* fluorine-functionalized amorphous HfO<sub>2</sub> at a coverage of 6.7 F/nm², reaction MoO2Cl2 → MoO2Cl* + Cl*, lateral cell area: 1.19 nm²: r2SCAN+rVV10 (remark: one patch of a glass that a learned potential made; the slab has a lower form) Bader net atomic charge of the reacting O at the saddle point -1.35 e, Bader net atomic charge of the reacting Hf at the saddle point 2.69 e, Bader net atomic charge of the reacting Mo at the saddle point 2.49 e, Bader net atomic charge of the reacting Cl at the saddle point -0.53 e
* bare W(110) slab, reaction Hf(NMe2)4 → Hf(NMe2)3* + NMe2* (Hf(NMe2)4 = tetrakis(dimethylamido)hafnium) at a full inhibitor layer of tris(dimethylamino)(methyl)silane (bound by SiMe(NMe2)3 → SiC5H15N2* + C2H6N*; 1.3 per nm²), lateral cell area: 1.48 nm²: rev-vdW-DF2//r2SCAN+rVV10 (remark: not checked against measurements; the inhibitors move aside, over an unknown barrier) ΔE<sub>TS</sub> (vs. separated reactants) 2.12 eV, barrier height measured from the adsorbed state 2.92 eV, shift of the transition-state energy by the inhibitor, inhibited less uninhibited surface, each at its best site 5.12 eV, reaction energy to the adsorbed products, relative to the separated reactants 1.42 eV
* bare TiN(100) slab, MoCl5 adsorbed on a full inhibitor layer of 1-octanethiol (bound by OctSH → C8H17S* + ½ H2; 5.6 per nm²), less one molecule per cell,, lateral cell area: 1.78 nm²: r2SCAN+rVV10 (remark: the adsorbed precursor is ionized, so this holds only at about one per cell; the reference layer relaxed to a lower form) closest Cl···H contact, Cl of the molecule to H of an inhibitor 2.75 Å, Mo height of the precursor above the pristine layer's top heavy atom 1.3 Å, net Bader charge on the adsorbed molecule -0.41 e
* a-SiO<sub>2</sub> (4.1 OH/nm²), reaction O-H* + Ru(tmm)(CO)3 → O-Ru(CO)3(tmm·H)* (Ru(tmm)(CO)3 = tricarbonyl(trimethylenemethane)ruthenium) at a full inhibitor layer of phenylphosphonic acid (bound by PhPO3H2 + OH* → PC6H6O3* + H2O; 3.4 per nm²), in-plane cell area 1.45 nm², pressure of the gas 10 Pa: transition-state theory on optB88-vdW//r2SCAN+rVV10 (remark: not checked against measurements; a surface atom is drawn up, over an unknown barrier; from a constrained structure, not a true saddle; one patch of a glass that a learned potential made; the slab has a lower form; with estimated vibrations) lg(k/s⁻¹) for the reaction starting from the adsorbed state, 250 °C -33.9
* bare Cu(111) slab, RuO4 adsorbed on a full inhibitor layer of butyl(dimethylamino)dimethylsilane (bound by SiMe2(nBu)(NMe2) → SiC8H20N* + ½ H2; 1.3 per nm²), in-plane cell area 1.48 nm², pressure of the gas 10 Pa: transition-state theory on rev-vdW-DF2//r2SCAN+rVV10 (remark: not checked against measurements; with estimated vibrations) log10 of the equilibrium fractional coverage by the intact molecule at 250 °C, ignoring reactions 0.0
* amorphous Si3N4 with 4.3 NH2 and 4.3 NH per nm², reaction N-H* + Si(NCO)4 → N-Si(NCO)3* + HNCO, 1.16 nm² cell: optB88-vdW//r2SCAN+rVV10 (remark: not checked against measurements; its edge-sharing tetrahedra may be unusually reactive; one patch of a glass that a learned potential made; the slab has a lower form) reaction energy to the adsorbed products, relative to the separated reactants -1.53 eV, reaction energy between isolated reactants and isolated products -0.93 eV, byproduct desorption energy, E<sub>des</sub> 0.61 eV
* bare Ru(0001), reaction Ru(tmm)(CO)3 → Ru(tmm)(CO)2* + CO* (Ru(tmm)(CO)3 = tricarbonyl(trimethylenemethane)ruthenium) at a full inhibitor layer of benzoic acid (bound by PhCOOH → C7H5O2* + ½ H2; 1.9 per nm²), 1.57 nm² cell: r2SCAN+rVV10 (remark: the inhibitors move aside, over an unknown barrier) Bader net atomic charge of the reacting C at the saddle point 0.72 e